Computed values

RbYbSe2 (R-3m) (-0.5% biaxial strain in the (0001) plane) was studied in MACE-MPA-0 (machine-learned potential) (remark: doubtful: it relaxed to a cell whose proportions differ from the given one's by over 8%), where its E_strained − E_unstrained equals 0.179 meV/atom and its mean biaxial stress (tension positive) equals -0.174 GPa. Within r²SCAN+D3(BJ), BrI (Cmcm) (-1% biaxial strain in the (001) plane) is found to have an E_strained − E_unstrained of 0.292 meV/atom and a mean biaxial stress (tension positive) of -0.100 GPa. Within MACE-MPA-0+D3(BJ) (machine-learned potential), AlWO4 (C2/m) (+1.2% biaxial strain in the (001) plane) (remark: doubtful) is found to have an E_strained − E_unstrained of 2.328 meV/atom and a mean biaxial stress (tension positive) of 2.984 GPa. In2AgF7 (R-3m) (-2.25% uniaxial strain along [0001]) was studied in PET-OMAD-S (machine-learned potential), where its E_strained − E_unstrained equals 2.470 meV/atom and its uniaxial stress σ (positive in tension) equals -2.651 GPa. Within EAM (force field), Au3FeTi4 (P4/mmm) (-0.75% biaxial strain in the (110) plane) is found to have an E_strained − E_unstrained of 0.595 meV/atom and a mean biaxial stress (tension positive) of -0.732 GPa. Within PET-OMAD-S (machine-learned potential), Ag2SrSeTe (P3m1) (-3% biaxial strain in the (10-10) plane) is found to have an E_strained − E_unstrained of 10.88 meV/atom and a mean biaxial stress (tension positive) of -2.263 GPa. Within rVV10, C4H20Cl6Ir2O6 (P-1) (+0.8% biaxial strain in the (001) plane) is found to have an E_strained − E_unstrained of 0.142 meV/atom and a mean biaxial stress (tension positive) of 0.233 GPa. Au5Co (P4/mmm) (-0.75% biaxial strain in the (001) plane) was studied in DFT (PBEsol), where its E_strained − E_unstrained equals 0.780 meV/atom and its mean biaxial stress (tension positive) equals -1.004 GPa. SnHfO4 (Pmn21) (+3% uniaxial strain along [001], other dimensions held) was studied in PET-OMAD-S (machine-learned potential), where its E_strained − E_unstrained equals 8.181 meV/atom and its uniaxial stress σ (positive in tension) equals 7.039 GPa. Mo2SSe2Te (P3m1) (+1% biaxial strain in the (0001) plane) was studied in r²SCAN+rVV10, where its E_strained − E_unstrained equals 2.547 meV/atom and its mean biaxial stress (tension positive) equals 2.080 GPa. Within r²SCAN+D3(BJ), Hf3Ti2Se9Te (P3m1) (-1.5% uniaxial strain along [11-20]) is found to have an E_strained − E_unstrained of 2.130 meV/atom and a uniaxial stress σ (positive in tension) of -1.736 GPa. Within DFT (PBEsol), beta-magnesium molybdate (-2.25% biaxial strain in the (001) plane, other dimensions held) is found to have an E_strained − E_unstrained of 10.27 meV/atom and a mean biaxial stress (tension positive) of -5.286 GPa. Within DFT (PBEsol), Y3ZrRh4 (P4/mmm) (+2% biaxial strain in the (001) plane) (remark: doubtful) is found to have an E_strained − E_unstrained of 9.302 meV/atom. Within PET-MAD-S 1.6 (machine-learned potential), delta-dinickel silicide (-0.75% biaxial strain in the (100) plane) is found to have an E_strained − E_unstrained of 1.305 meV/atom and a mean biaxial stress (tension positive) of -2.659 GPa. Within r2SCAN meta-GGA, GaAlNb6C2 (Amm2) (+3% biaxial strain in the (010) plane) is found to have an E_strained − E_unstrained of 21.30 meV/atom and a mean biaxial stress (tension positive) of 7.241 GPa. Co4Ni3Ga (I4/mmm) (-0.5% biaxial strain in the (001) plane) was studied in PET-OMat-S (machine-learned potential), where its E_strained − E_unstrained equals 0.463 meV/atom and its mean biaxial stress (tension positive) equals -1.357 GPa.